DFT results

When CaLa5Mg6 in Cmmm is calculated with r2SCAN meta-GGA, the average Bader volume of Ca is 17.8 Å^3, the average Bader volume of La is 33.4 Å^3 and the average Bader volume of Mg is 32.4 Å^3. We ran r2SCAN meta-GGA on rhombohedral Zr2Au2Zn15 in No. 166 and found that its average Bader volume of Zr is 16.5 Å^3, its average Bader volume of Au is 21.0 Å^3 and its average Bader volume of Zn is 14.1 Å^3. When rhombohedral Na3Cr3TiSe8 in No. 166 is calculated with r2SCAN meta-GGA, the average Bader volume of Na is 9.6 Å^3, the average Bader volume of Cr is 10.7 Å^3, the average Bader volume of Ti is 9.7 Å^3 and the average Bader volume of Se is 32.1 Å^3. We ran r2SCAN meta-GGA on orthorhombic Ag5Au6In in No. 71 and found that its average Bader volume of Ag is 16.0 Å^3, its average Bader volume of Au is 19.4 Å^3 and its average Bader volume of In is 15.7 Å^3. We ran r2SCAN meta-GGA on orthorhombic Y2Ru4IrB4 in No. 69 and found that its average Bader volume of Y is 14.5 Å^3, its average Bader volume of Ru is 16.6 Å^3, its average Bader volume of Ir is 19.8 Å^3 and its average Bader volume of B is 8.8 Å^3. When orthorhombic Dy2ZnS4 in No. 62 is calculated with r2SCAN meta-GGA, the average Bader volume of Dy is 15.8 Å^3, the average Bader volume of Zn is 13.4 Å^3 and the average Bader volume of S is 30.6 Å^3. When tetragonal MoMn3Pd12 in No. 123 is calculated with r2SCAN meta-GGA, the average Bader volume of Mo is 13.3 Å^3, the average Bader volume of Mn is 11.0 Å^3 and the average Bader volume of Pd is 16.0 Å^3. We ran r2SCAN meta-GGA on tetragonal ordered CuIn0.5Al1.5 in No. 115 and found that its average Bader volume of Cu is 24.1 Å^3, its average Bader volume of In is 21.4 Å^3 and its average Bader volume of Al is 10.7 Å^3. When Y6AlSe3S2 in C2/m is calculated with r2SCAN meta-GGA, the average Bader volume of Y is 16.3 Å^3, the average Bader volume of Al is 33.8 Å^3, the average Bader volume of Se is 31.8 Å^3 and the average Bader volume of S is 28.1 Å^3. We ran r2SCAN meta-GGA on tetragonal Ca2MgAu3Ge4 in No. 115 and found that its average Bader volume of Ca is 14.4 Å^3, its average Bader volume of Mg is 6.2 Å^3, its average Bader volume of Au is 27.1 Å^3 and its average Bader volume of Ge is 22.3 Å^3. We ran r²SCAN+U on monoclinic MgV3(P2O7)2 in No. 14 and found that its average Bader volume of Mg is 5.7 Å^3, its average Bader volume of V is 10.2 Å^3, its average Bader volume of P is 2.8 Å^3 and its average Bader volume of O is 13.8 Å^3. We ran r2SCAN meta-GGA on AgZn4 in Immm and found that its average Bader volume of Ag is 17.7 Å^3 and its average Bader volume of Zn is 14.1 Å^3. When orthorhombic TaVPt2 in No. 65 is calculated with r2SCAN meta-GGA, the average Bader volume of Ta is 13.2 Å^3, the average Bader volume of V is 10.3 Å^3 and the average Bader volume of Pt is 19.0 Å^3. We ran r2SCAN meta-GGA on triclinic Mg2Ag6Ga3 in No. 2 and found that its average Bader volume of Mg is 6.7 Å^3, its average Bader volume of Ag is 20.9 Å^3 and its average Bader volume of Ga is 18.4 Å^3. We ran r2SCAN meta-GGA on tetragonal Sr2LaAg2 in No. 127 and found that its average Bader volume of Sr is 23.1 Å^3, its average Bader volume of La is 40.4 Å^3 and its average Bader volume of Ag is 39.4 Å^3. We ran r2SCAN meta-GGA on rhombohedral CsTcF6 in No. 166 and found that its average Bader volume of Cs is 35.4 Å^3, its average Bader volume of Tc is 9.2 Å^3 and its average Bader volume of F is 17.1 Å^3. We ran r²SCAN+rVV10 on hexagonal Cs2Na12Te7 in No. 174 and found that its average Bader volume of Cs is 41.4 Å^3, its average Bader volume of Na is 11.0 Å^3 and its average Bader volume of Te is 64.8 Å^3. When triclinic Li5Ti2V5O12 in No. 1 is calculated with r²SCAN+U, the average Bader volume of Li is 2.8 Å^3, the average Bader volume of Ti is 6.9 Å^3, the average Bader volume of V is 8.8 Å^3 and the average Bader volume of O is 12.2 Å^3. We ran r2SCAN meta-GGA on BiPdSbO6 in P312 and found that its average Bader volume of Bi is 17.8 Å^3, its average Bader volume of Pd is 10.9 Å^3, its average Bader volume of Sb is 9.1 Å^3 and its average Bader volume of O is 13.5 Å^3. We ran r²SCAN+rVV10 on monoclinic Sr4BiPI2 in No. 10 and found that its average Bader volume of Sr is 21.5 Å^3, its average Bader volume of Bi is 56.8 Å^3, its average Bader volume of P is 46.0 Å^3 and its average Bader volume of I is 54.5 Å^3. We ran r2SCAN meta-GGA on tetragonal TiMoSn4 in No. 140 and found that its average Bader volume of Ti is 12.2 Å^3, its average Bader volume of Mo is 18.6 Å^3 and its average Bader volume of Sn is 24.8 Å^3. When hexagonal HfCoAl in No. 189 is calculated with r2SCAN meta-GGA, the average Bader volume of Hf is 14.2 Å^3, the average Bader volume of Co is 21.7 Å^3 and the average Bader volume of Al is 10.1 Å^3. When orthorhombic Zr3AuZn3 in No. 44 is calculated with r2SCAN meta-GGA, the average Bader volume of Zr is 16.9 Å^3, the average Bader volume of Au is 24.0 Å^3 and the average Bader volume of Zn is 18.4 Å^3. When orthorhombic CaAgAl4 in No. 63 is calculated with r2SCAN meta-GGA, the average Bader volume of Ca is 13.8 Å^3, the average Bader volume of Ag is 30.2 Å^3 and the average Bader volume of Al is 18.0 Å^3.